Calculated properties

* PbNi(CN)4 [P2/c]: derived from perturbation theory for the dielectric response (r2SCAN) birefringence within the layers 0.295
* HfAsNBr$_{2}$ [P2$_{1}$/m]: derived from perturbation theory for the dielectric response (r2SCAN) birefringence within the layers 0.266
* SnO [Pmc2$_{1}$]: derived from perturbation theory for the dielectric response (r2SCAN) birefringence within the layers 0.269
* Ca(ClO$_{2}$)$_{2}$ [C2/m]: derived from perturbation theory for the dielectric response (r2SCAN) birefringence within the layers 0.230
* NbS2ICl [P-1]: derived from perturbation theory for the dielectric response (r2SCAN) birefringence within the layers 0.222
* Hg(SCN)$_{2}$ [C2/m]: derived from perturbation theory for the dielectric response (r2SCAN) birefringence within the layers 0.646
* HgIF [Pmmn]: derived from perturbation theory for the dielectric response (r2SCAN) birefringence within the layers 0.712
* PbC$_{4}$O$_{4}$ [C2/m]: derived from perturbation theory for the dielectric response (r2SCAN) birefringence within the layers 0.664
* PdBrF [P2/c]: derived from perturbation theory for the dielectric response (r2SCAN) birefringence within the layers 0.652